HSE06 predicts that a substitutional ruthenium impurity at the gallium site (Ru_Ga) in wurtzite gallium nitride (total spin moment of 3 μB in the 0 charge state and 4 μB in the -1 charge state, with a metastable structure in the 0 charge state) (remark: a lower electronic state was found; the spin is unsure; the carrier changes its orbital on the way; from an extrapolated curve; such barriers missed their lab check, and real ones can be far lower) has an Eb,n (classical, CC diagram, q = 0 before capture) of 0.01 eV and a classical barrier to hole trapping by the defect in charge state -1, from configuration-coordinate curves of 2.14 eV.